Computed values

- Sc2LaAlO6 [R3], P = 3 GPa: PBE volume 12.0 Å³ per atom
- AuInS2 [P3m1]: PBEsol lattice constant a 4.105 Å, lattice constant c 6.643 Å, density 6.439 g/cm³, mean distance to the nearest neighbour 2.455 Å
- InGaAlAs3 [P3m1]: GFN1-xTB (tight binding) lowest optical phonon at the zone centre (negative if imaginary) 13.88 cm⁻¹
- LiSrN [P42/mmc]: PET-MAD-S 1.6 (machine-learned potential) elastic constant C44 26.45 GPa, Poisson's ratio (Hill average) 0.264, longitudinal speed of sound in a polycrystal 5.386 km/s, transverse speed of sound in a polycrystal 3.049 km/s, elastic Debye temperature 385.0 K
- CuO [P42/mmc], under biaxial strain of +0.5% in the (001) plane: LDA density of states within about 0.2 eV of the Fermi level 0.554 states/eV per atom, mean Fermi velocity 3.003 10⁵ m/s, energy relative to the unstrained cell 0.207 meV/atom, mean in-plane stress, positive in tension 1.050 GPa
- Co2Pd [P-3m1], under biaxial strain of -2% in the (0001) plane: PBEsol lattice constant a 2.536 Å, lattice constant c 6.288 Å, density 10.64 g/cm³, mean distance to the nearest neighbour 2.440 Å, shortest distance from Pd to its first shell of neighbours 2.536 Å, longest distance from Pd to its first shell of neighbours 2.641 Å
- BaTi2O5 [C2/m], under biaxial strain of +1.5% in the (001) plane: PBE longest distance from O to its first shell of neighbours 2.190 Å, strain normal to the (001) plane -1.975 %
- MnPdPt2 [P4mm]: PBE net moment 1.02 μB per atom
- Ti8Mo4CN3 [P-3m1], P = 16 GPa: PBE density of states within about 0.4 eV of the Fermi level 0.827 states/eV per atom
- YLuSi2O7 [C2]: PBEsol transverse speed of sound in a polycrystal 3.489 km/s, elastic Debye temperature 498.1 K
- TlGaSe2 [I222]: HSE06@PBE computed smallest direct gap 1.093 eV
- PbSrZr2O6 [P4/mmm]: HSE06@PBE computed smallest direct gap 4.508 eV